Simulation summary

According to ωB97M-V//ωB97X-D3(BJ), gaseous IrF(CO) (name: carbonylfluoroiridium) has an Ir-centred 6s character of the orbital holding the additional electron in the structurally relaxed anion of 53 %, an Ir-centred 5d character of the orbital holding the additional electron in the structurally relaxed anion of 43 % and a r.m.s. radius of the attached electron's orbital in the geometry-optimised anion of 1.6 Å.